Computed values

According to ωB97X-D3(BJ), the gas-phase ligand exchange Cu(iPr-amd) + SiCl4 → CuCl + SiCl3N(C(CH3)(NCH(CH3)2))(CH(CH3)2) (iPr-amd: N,N'-diisopropylacetamidinate) has an interatomic distance R(Cu-Cl) of the newly created bond in the first product of 2.08 Å, a Mayer bond order (MBO) of the newly formed Cu–Cl bond in the first product of 0.94, a Hirshfeld charge of Cu in the first product of 0.42 e, a d(Si–N) of the new bond in the second product of 1.79 Å, a second-product Mayer bond order for the newly created Si–N bond of 1.63 and a Hirshfeld charge of the silicon atom in the second product of 0.36 e.